rock-salt lead selenide, Fᵢ⁰, 32-atom supercell, Pb-rich conditions; DFT-PBEsol (remark: doubtful: it includes the strain energy of another functional's geometry); defect formation energy: -1.99 eV
TiW₇ [P2/m, No. 10], Vac_{W}⁰ (site 3 of 4), 32-atom supercell, Ti-rich conditions; DFT (r2SCAN) (remark: doubtful: it includes the strain energy of another functional's geometry); defect formation energy: 4.43 eV
AlGaN₄Sc₂ [I4̄, No. 82], Vac_{Ga}⁰, vs. pure elements, 32 atoms/cell; DFT-PBE (remark: doubtful: it includes the strain energy of another functional's geometry); defect formation energy: 7.31 eV
gallium selenide, Vac_{Se}⁰ in a sheet, in-plane biaxial strain ε = -0.8%, 36-atom cell, Ga-rich limit; MACE-MPA-0+D3(BJ) (machine-learned potential); defect formation energy: 1.38 eV
C15 Au₂Bi, Vac_{Au}⁰, 24-atom supercell, Bi-rich conditions; DFT-PBE (remark: doubtful); defect formation energy: 0.61 eV
Cd₂SSe [R3̄m, No. 166], Vac_{S}⁰, vs. pure elements, 28 atoms/cell; DFT (LDA) (remark: doubtful: it includes the strain energy of another functional's geometry); defect formation energy: 2.15 eV
CNZr₃ [R3c, No. 161], Vac_{Zr}⁰, vs. pure elements, 30 atoms/cell; SevenNet-0 (machine-learned potential); defect formation energy: 3.66 eV
Al₃In₃N₈Sc₂ [Cmm2, No. 35], Vac_{Al}⁰ (site 2 of 2), vs. pure elements, 32 atoms/cell; DFT-PBE; defect formation energy: 8.79 eV
B1 lithium chloride, Vac_{Cl}⁰, 54-atom supercell, Li-rich conditions; DFT (r2SCAN) (remark: doubtful: it includes the strain energy of another functional's geometry); defect formation energy: 0.91 eV
Cu4SnP10 [R3m], neutral Cu vacancy (3-fold site), 30-atom cell, from the pure elements; r2SCAN+D3(BJ)-ATM; defect formation energy: 1.56 eV
Ge2Si5C [Pm], neutral Si vacancy (site 3 of 5), 32-atom cell, from the pure elements; PET-MAD-S 1.6 (machine-learned potential); defect formation energy: 2.03 eV
Al₂GaInS₆ [R3, No. 146], Vac_{Al}⁰ (site 2 of 2), vs. pure elements, 30 atoms/cell; DFT (LDA); defect formation energy: 5.97 eV